cyclo-CCCH$_2$CH$_2$CHCHCH$_2$CH adsorbed on Ru(0001); rev-vdW-DF2; closest C(ads)–Ru(surf) contact: 2.05 Å; closest H(ads)–Ru(surf) contact: 1.89 Å; longest C-C bond length in the adsorbate: 1.55 Å; C–H bond length in the adsorbate: 1.17 Å